| crystal | space group | theory | result |
|---|---|---|---|
| BaCo2P4O14 | P-1 | r2SCAN+U | m*_DOS (electrons) 18 m_e; 300 K effective density of conduction-band states N_C 1.8e+21 cm⁻³; gap to the next-higher conduction band in the same spin channel 0.02 eV; valence-band hole effective mass 8.3 m_e; hole DOS effective mass 9.1 m_e; effective density of states in the valence band at 300 K 6.9e+20 cm⁻³ |
| MnSe2O5 | C2/c | r2SCAN+U | m*_DOS (electrons) 8.6 m_e; 300 K effective density of conduction-band states N_C 6.4e+20 cm⁻³; gap to the next-higher conduction band in the same spin channel 0.00 eV; valence-band hole effective mass 4.1 m_e; hole DOS effective mass 6.0 m_e; effective density of states in the valence band at 300 K 3.7e+20 cm⁻³ |
| indium sesquiselenide | C2/m | r2SCAN+rVV10 | m*_DOS (electrons) 1.2 m_e; 300 K effective density of conduction-band states N_C 3.4e+19 cm⁻³; energy separation between the two lowest conduction bands 1.23 eV; valence-band hole effective mass 0.86 m_e; hole DOS effective mass 2.3 m_e; effective density of states in the valence band at 300 K 8.9e+19 cm⁻³ |
| K2HgNpS4 | P2/m | r2SCAN+rVV10 | m*_DOS (electrons) 9.9 m_e; 300 K effective density of conduction-band states N_C 7.8e+20 cm⁻³; gap to the next-higher conduction band in the same spin channel 0.01 eV; energy offset to the CBM of the other spin channel 0.67 eV; valence-band hole effective mass 0.89 m_e; hole DOS effective mass 0.84 m_e |
| C18H20N6O6 | P-1 | r2SCAN+rVV10 | m*_DOS (electrons) 5.1 m_e; 300 K effective density of conduction-band states N_C 2.9e+20 cm⁻³; energy separation between the two lowest conduction bands 0.16 eV; valence-band hole effective mass 8.3 m_e; hole DOS effective mass 7.4 m_e; effective density of states in the valence band at 300 K 5e+20 cm⁻³ |
| SmBa2SbO6 | Fm-3m | r2SCAN | m*_DOS (electrons) 0.40 m_e; 300 K effective density of conduction-band states N_C 6.3e+18 cm⁻³; energy separation between the two lowest conduction bands 0.31 eV; valence-band hole effective mass 2.4 m_e; hole DOS effective mass 7.7 m_e; effective density of states in the valence band at 300 K 5.3e+20 cm⁻³ |
| Ge3Si | P-4m2 | r2SCAN | m*_DOS (electrons) 0.22 m_e; 300 K effective density of conduction-band states N_C 2.5e+18 cm⁻³; energy separation between the two lowest conduction bands 0.46 eV; valence-band hole effective mass 0.25 m_e; hole DOS effective mass 0.66 m_e; effective density of states in the valence band at 300 K 1.3e+19 cm⁻³ |
| NiTaCs2S4 | Fddd | r2SCAN+rVV10 | m*_DOS (electrons) 15 m_e; 300 K effective density of conduction-band states N_C 1.5e+21 cm⁻³; gap to the next-higher conduction band in the same spin channel 1.19 eV; valence-band hole effective mass 10 m_e; hole DOS effective mass 12 m_e; effective density of states in the valence band at 300 K 1.1e+21 cm⁻³ |
| VAlO3 | P1 | r2SCAN+U | m*_DOS (electrons) 2.7 m_e; 300 K effective density of conduction-band states N_C 1.1e+20 cm⁻³; gap to the next-higher conduction band in the same spin channel 0.03 eV; energy offset to the CBM of the other spin channel 0.03 eV; hole DOS effective mass 14 m_e; effective density of states in the valence band at 300 K 1.3e+21 cm⁻³ |
| VAtO5 | Cc | r2SCAN+rVV10 | m*_DOS (electrons) 2.9 m_e; 300 K effective density of conduction-band states N_C 1.3e+20 cm⁻³; energy separation between the two lowest conduction bands 1.17 eV; valence-band hole effective mass 3.0 m_e; hole DOS effective mass 8.3 m_e; effective density of states in the valence band at 300 K 6e+20 cm⁻³ |
| Tm2DyRb3Te6 | C2/m | r2SCAN+rVV10 | m*_DOS (electrons) 1.3 m_e; 300 K effective density of conduction-band states N_C 3.8e+19 cm⁻³; energy separation between the two lowest conduction bands 0.29 eV; valence-band hole effective mass 0.51 m_e; hole DOS effective mass 1.1 m_e; effective density of states in the valence band at 300 K 2.7e+19 cm⁻³ |
| TaCuSe3 | Pnma | r2SCAN | m*_DOS (electrons) 2.2 m_e; 300 K effective density of conduction-band states N_C 8.2e+19 cm⁻³; energy separation between the two lowest conduction bands 0.00 eV; valence-band hole effective mass 0.91 m_e; hole DOS effective mass 1.5 m_e; effective density of states in the valence band at 300 K 4.6e+19 cm⁻³ |
| FrRb3S2 | P-4m2 | r2SCAN+rVV10 | m*_DOS (electrons) 0.34 m_e; 300 K effective density of conduction-band states N_C 4.9e+18 cm⁻³; energy separation between the two lowest conduction bands 0.94 eV; valence-band hole effective mass 2.4 m_e; hole DOS effective mass 2.3 m_e; effective density of states in the valence band at 300 K 8.7e+19 cm⁻³ |
| SrAgCs2F6 | I4/mmm | r2SCAN | m*_DOS (electrons) 28 m_e; 300 K effective density of conduction-band states N_C 3.7e+21 cm⁻³; gap to the next-higher conduction band in the same spin channel 4.17 eV; valence-band hole effective mass 14 m_e; hole DOS effective mass 15 m_e; effective density of states in the valence band at 300 K 1.5e+21 cm⁻³ |
| Cs2OSeCl4 | Cmcm | r2SCAN+rVV10 | m*_DOS (electrons) 2.9 m_e; 300 K effective density of conduction-band states N_C 1.3e+20 cm⁻³; energy separation between the two lowest conduction bands 0.00 eV; valence-band hole effective mass 3.4 m_e; hole DOS effective mass 5.6 m_e; effective density of states in the valence band at 300 K 3.3e+20 cm⁻³ |
| OsMnKO6 | P312 | r2SCAN | m*_DOS (electrons) 9.0 m_e; 300 K effective density of conduction-band states N_C 6.8e+20 cm⁻³; gap to the next-higher conduction band in the same spin channel 0.01 eV; hole DOS effective mass 20 m_e; effective density of states in the valence band at 300 K 2.2e+21 cm⁻³; valence-band separation E_v1 − E_v2 within the VBM spin channel 0.03 eV |
| VMg4N4 | P-1 | r2SCAN | m*_DOS (electrons) 7.1 m_e; 300 K effective density of conduction-band states N_C 4.7e+20 cm⁻³; gap to the next-higher conduction band in the same spin channel 0.01 eV; valence-band hole effective mass 3.5 m_e; hole DOS effective mass 6.6 m_e; effective density of states in the valence band at 300 K 4.2e+20 cm⁻³ |
| Pu3TlCs4O12 | C2/m | r2SCAN | m*_DOS (electrons) 1.9 m_e; 300 K effective density of conduction-band states N_C 6.6e+19 cm⁻³; gap to the next-higher conduction band in the same spin channel 0.34 eV; energy offset to the CBM of the other spin channel 0.40 eV; valence-band hole effective mass 5.9 m_e; hole DOS effective mass 3.3 m_e |
| TaZrScO6 | P4_2nm | r2SCAN | m*_DOS (electrons) 5.5 m_e; 300 K effective density of conduction-band states N_C 3.2e+20 cm⁻³; energy separation between the two lowest conduction bands 0.00 eV; valence-band hole effective mass 2.0 m_e; hole DOS effective mass 2.0 m_e; effective density of states in the valence band at 300 K 7.3e+19 cm⁻³ |
| CsHgF4 | C2/c | r2SCAN | m*_DOS (electrons) 13 m_e; 300 K effective density of conduction-band states N_C 1.2e+21 cm⁻³; gap to the next-higher conduction band in the same spin channel 0.00 eV; valence-band hole effective mass 7.0 m_e; hole DOS effective mass 12 m_e; effective density of states in the valence band at 300 K 1.1e+21 cm⁻³ |
| PaRb5Se5 | C2/m | r2SCAN+rVV10 | m*_DOS (electrons) 28 m_e; 300 K effective density of conduction-band states N_C 3.7e+21 cm⁻³; energy separation between the two lowest conduction bands 0.05 eV; valence-band hole effective mass 5.5 m_e; hole DOS effective mass 13 m_e; effective density of states in the valence band at 300 K 1.1e+21 cm⁻³ |
| CeTeCl | P4/nmm | r2SCAN+rVV10 | m*_DOS (electrons) 1.1 m_e; 300 K effective density of conduction-band states N_C 2.7e+19 cm⁻³; gap to the next-higher conduction band in the same spin channel 0.05 eV; valence-band hole effective mass 4.3 m_e; hole DOS effective mass 3.6 m_e; effective density of states in the valence band at 300 K 1.7e+20 cm⁻³ |
| SmPr4N5 | I4 | r2SCAN | m*_DOS (electrons) 0.18 m_e; 300 K effective density of conduction-band states N_C 1.9e+18 cm⁻³; energy separation between the two lowest conduction bands 1.28 eV; valence-band hole effective mass 0.49 m_e; hole DOS effective mass 2.0 m_e; effective density of states in the valence band at 300 K 7.1e+19 cm⁻³ |
| HoTlNa2I6 | R3 | r2SCAN+rVV10 | m*_DOS (electrons) 3.1 m_e; 300 K effective density of conduction-band states N_C 1.4e+20 cm⁻³; energy separation between the two lowest conduction bands 0.10 eV; valence-band hole effective mass 1.9 m_e; hole DOS effective mass 5.1 m_e; effective density of states in the valence band at 300 K 2.9e+20 cm⁻³ |